Compound  Space group  System  Method  Result
cubic perovskite PbMoO3  -  at 4 GPa  PBE  lowest ω_opt(Γ) (< 0 if imaginary) 76.01 cm-1
Bi2FeAlO6  R-3  (0001) in-plane biaxial strain of -1%  PBEsol  maximum local spin moment 3.942 Bohr magnetons
TaW5N6  Pm  (001) in-plane biaxial strain of +0.8%  r2SCAN  distance from W to its farthest first-shell neighbor 2.263 Å; lattice strain perpendicular to the (001) planes -0.688 %
α-quartz silicon dioxide  P3221  (0001) in-plane biaxial strain of +3.6%  r2SCAN+D4  energy difference ΔE with respect to the unstrained lattice 7.184 meV atom⁻¹; direction-averaged in-plane stress σip (positive for tension) 2.756 GPa
YGaN2  P3m1  (0001) in-plane biaxial strain of -1.2%  PBE  theoretical direct gap Eg,dir 1.437 eV
TiCo2Al2  I4/mmm  -  PBE  atomic volume 13.4 Å³ per atom
zinc-blende gallium bismuthide  -  -  PBE  DOS within ~0.2 eV of EF 0.129 states/eV per atom
Ge4NBr4Cl  -  atomically thin sheet  PBEsol  mean in-plane stiffness (2D Young's modulus) 9.31 N/m